Computed values

When Pd4GeSi (P4/mmm) is calculated with r²SCAN, the formation energy is -0.54 eV per atom.
We ran SOGGA11 on ScZr3N (Pm-3m) and found that its formation energy is -0.74 eV per atom.
We ran r²SCAN+D3(BJ) on Sn3Ti2S7Se3 (P3m1) and found that its formation energy is -0.90 eV per atom.
We ran PET-OMat-S (machine-learned potential) on GaIn4Sb5 (R3m) and found that its formation energy is -0.11 eV per atom.
We ran DFT-LDA on GaIr3Sc2 (R-3m) (remark: doubtful: it includes the strain energy of another functional's geometry) and found that its formation energy is -0.82 eV per atom.
When LiMgVO4 (Cmcm) is calculated with MS1, the formation energy is -2.63 eV per atom.
We ran rVV10 on GaSbOS2 (P4/nmm) and found that its formation energy is -0.63 eV per atom.
When Al2Ga2La (I4/mmm) is calculated with vdW-DF3-opt2, the formation energy is -0.51 eV per atom.
We ran PET-OMAD-S (machine-learned potential) on Sr2SeTe (R-3m) and found that its formation energy is -1.90 eV per atom.
When LaCu2Al (R-3m) is calculated with HSE, the formation energy is -0.36 eV per atom.
We ran HSE on TaLaPbSrO6 (Cm) and found that its formation energy is -2.76 eV per atom.
We ran optB86b-vdW on Ga3ZnBa (I-4m2) and found that its formation energy is -0.45 eV per atom.
We ran PET-MAD-S 1.6 (machine-learned potential) on HgZnRh4Nb2 (Cmmm) (remark: doubtful: it relaxed to a cell whose proportions differ from the given one's by over 8%) and found that its formation energy is -0.43 eV per atom.
We ran HSE on Hg2CuBS4 (I-4) and found that its formation energy is -0.33 eV per atom.
When NbZn3Pt4 (I4/mmm) is calculated with r²SCAN+SOC, the formation energy is -0.47 eV per atom.
We ran SevenNet-l3i5 (machine-learned potential) on SrKP (F-43m) and found that its formation energy is -0.65 eV per atom.